{"formula": "tetragonal intermetallic Ru₂Al₃", "sg": "I4/mmm, No. 139", "xc": "PBEsol + non-self-consistent spin-orbit coupling on rescaled r2SCAN geometries", "remark": "not checked against measurements", "bulk ballistic conductance per unit area along [11̄0] at 300 K [×10¹⁵ S/m²]": 0.510}